Computed values

| Crystal | Method | Remark | Minimum energy thermochemically required for the reaction at 0 K [eV] |
|---|---|---|---|
| gas-phase dissociative electron attachment e⁻ + Al(SiMe3)Cl → Al(SiMe3) + Cl⁻ | ωB97M-V//ωB97X-D3(BJ) | not checked against measurements | 0.39 |
| dissociative attachment of a free electron to CoH2F (gas phase, products CoH2⁻ and F) | PBE0-D3(BJ)//ωB97X-D3(BJ) | not checked against measurements; a ground state's spin is unsure; a species has a lower, rearranged form | 1.63 |